DFT results

Formula, Symmetry, Case, Method, Electronic density of states near the Fermi level (within about 0.2 eV) [states/eV per atom]
InB3Sb2As2, R3m, -, r2SCAN+D3(BJ), 0.118
Ti2Co, I4/mcm, at the lattice parameters of Zr2Co, r²SCAN, 1.236